Simulation summary

FeNb₂S₆ (iron niobium sulfide), V_S (q = 0) defect (site 1 of 3) in a sheet, 27-atom host supercell, chemical potentials taken from the elemental phases by SevenNet-0 (machine-learned potential) (remark: doubtful: it relaxed to a cell whose proportions differ from the given one's by over 8%) → ΔEf 1.60 eV
AgCu2Zn3 [P4/mmm], neutral Cu vacancy, 24-atom cell, from the pure elements by r2SCAN → ΔEf 0.66 eV
HfTi₄C₂N₃ [#160], V_C (q = 0) defect (next to 6 Ti), 40-atom host supercell, chemical potentials taken from the elemental phases by PET-OMat-S (machine-learned potential) → ΔEf 1.05 eV
Cu₂Ti₃CrS₈ (copper titanium chromium sulfide) [#166], Cu_Ti (q = 0) defect, 28-atom host supercell, chemical potentials taken from the elemental phases by r2SCAN (remark: not the ground state) → ΔEf 4.19 eV
In₈P₅Sb₃ [#6], Sb_In (q = 0) defect (site 6 of 8), 32-atom host supercell, chemical potentials taken from the elemental phases by LDA (remark: doubtful: it includes the strain energy of another functional's geometry) → ΔEf 1.51 eV
Hf-Fe-Cu compound Hf₃Fe₂Cu [#123], Cu_Fe (q = 0) defect, 24-atom host supercell, chemical potentials taken from the elemental phases by PBEsol → ΔEf 0.63 eV
Ti₄C₂AsP [#187], Tiᵢ (q = 0) defect, 32-atom host supercell, chemical potentials taken from the elemental phases by HSE06 (remark: doubtful: it includes the strain energy of another functional's geometry) → ΔEf 3.23 eV
PuO [R-3m], neutral O vacancy, 28-atom cell, Pu-rich by r2SCAN → ΔEf 0.47 eV
Nb-W-Mo compound Nb₃W₂Mo [#99], Mo_Nb (q = 0) defect (next to 4 Mo and 4 W), 24-atom host supercell, chemical potentials taken from the elemental phases by HSE06 (remark: doubtful: it includes the strain energy of another functional's geometry) → ΔEf 0.12 eV
AuAg2In [P-3m1], neutral Au vacancy, 36-atom cell, from the pure elements by HSE06 (remark: doubtful: it includes the strain energy of another functional's geometry) → ΔEf 0.88 eV
Ga₇P₆As [#8], V_P (q = 0) defect (site 6 of 6), 28-atom host supercell, chemical potentials taken from the elemental phases by r2SCAN+D3(BJ) (remark: doubtful: it includes the strain energy of another functional's geometry) → ΔEf 3.78 eV
CrI3 [P-31m], neutral H interstitial, 24-atom cell, Cr-rich by MACE-MPA-0 (machine-learned potential) (remark: doubtful: it includes the strain energy of another functional's geometry) → ΔEf 0.99 eV
BaCuGa3 [I4mm], neutral Cu vacancy, 25-atom cell, from the pure elements by r2SCAN+D3(BJ)-ATM → ΔEf 0.81 eV
Zr-Ag-Al compound Zr₂AgAl₂ [#127], Ag_Al (q = 0) defect, 40-atom host supercell, chemical potentials taken from the elemental phases by HSE06 (remark: doubtful: it includes the strain energy of another functional's geometry) → ΔEf 1.47 eV
Ta-W-Mo compound Ta₂WMo₂ [#42], V_Ta (q = 0) defect (next to 4 Mo and 4 Ta), 35-atom host supercell, chemical potentials taken from the elemental phases by r2SCAN+SOC (remark: doubtful: it includes the strain energy of another functional's geometry) → ΔEf 3.92 eV
Zr-Ru-Al compound Zr₅Ru₆Al [#71], V_Zr (q = 0) defect (site 1 of 3), 24-atom host supercell, chemical potentials taken from the elemental phases by LDA (remark: doubtful: it includes the strain energy of another functional's geometry) → ΔEf 5.29 eV
Ti₅Ta₃C₄ (titanium tantalum carbide) [#160], V_C (q = 0) defect (next to 2 Ta and 4 Ti), 24-atom host supercell, chemical potentials taken from the elemental phases by TM (remark: doubtful: it includes the strain energy of another functional's geometry) → ΔEf 2.82 eV
ilmenite cadmium metastannate [#148], V_Cd (q = 0) defect, 40-atom host supercell, chemical potentials taken from the elemental phases by PBEsol → ΔEf 5.77 eV
V-Ru compound V₁₅Ru [#221], Vac_V (q = 0) defect (site 2 of 4), supercell size: 32 atoms, chemical potential limit: Ru-rich by r2SCAN+SOC → ΔEf 2.23 eV
Zr₈C₄O₃ [#12], V_O (q = 0) defect (site 1 of 2), 30-atom host supercell, chemical potentials taken from the elemental phases by PBEsol → ΔEf 5.08 eV
Sr₂IrGaO₆ (strontium iridium gallium oxide) [#12], Oᵢ (q = 0) defect, 30-atom host supercell, chemical potentials taken from the elemental phases by MACE-MPA-0 (machine-learned potential) → ΔEf 1.14 eV
Ti-Co compound Ti₇Co₆ [#166], V_Ti (q = 0) defect (6-fold site), supercell size: 52 atoms, chemical potential limit: Co-rich by r2SCAN → ΔEf 1.99 eV
Pd₂AuTe₆ (palladium gold telluride) [#162], Hᵢ (q = 0) defect, 27-atom host supercell, chemical potentials taken from the elemental phases by LDA (remark: doubtful: it includes the strain energy of another functional's geometry) → ΔEf 0.42 eV
Ta-W compound TaW₅ [#12], V_W (q = 0) defect (site 3 of 3), supercell size: 36 atoms, chemical potential limit: Ta-rich by r2SCAN+SOC (remark: doubtful: it includes the strain energy of another functional's geometry) → ΔEf 4.07 eV
LaRhPF [P4/nmm], neutral F vacancy, 32-atom cell, from the pure elements by HSE06 (remark: doubtful: it includes the strain energy of another functional's geometry) → ΔEf 5.79 eV
Hf₂ZrIrAu₂Al₃ [#38], V_Au (q = 0) defect, 36-atom host supercell, chemical potentials taken from the elemental phases by PBEsol → ΔEf 3.22 eV
Pd12Sn3Bi [P4/mmm], neutral Sn-on-Pd antisite (site 4 of 5), 32-atom cell, from the pure elements by PET-OMat-S (machine-learned potential) → ΔEf 0.78 eV
La-Y-Al compound La₁₄YAl [#123], Al_La (q = 0) defect (site 1 of 5), 32-atom host supercell, chemical potentials taken from the elemental phases by SevenNet-l3i5 (machine-learned potential) → ΔEf -0.37 eV
SnSi₅CGe₅ [#25], V_Si (q = 0) defect (site 1 of 5), 48-atom host supercell, chemical potentials taken from the elemental phases by PET-MAD-S 1.6 (machine-learned potential) → ΔEf 2.53 eV
strontium tellurate (SrTeO₄) [#88], Oᵢ (q = 0) defect, 24-atom host supercell, chemical potentials taken from the elemental phases by MACE-MPA-0 (machine-learned potential) → ΔEf 1.18 eV
CrMoCN [#164], Nᵢ (q = 0) defect, 32-atom host supercell, chemical potentials taken from the elemental phases by mBEEF (remark: doubtful: it includes the strain energy of another functional's geometry) → ΔEf 3.53 eV
CrTi₂NbN₄ (chromium titanium niobium nitride) [#160], Nᵢ (q = 0) defect, 32-atom host supercell, chemical potentials taken from the elemental phases by r2SCAN → ΔEf 5.12 eV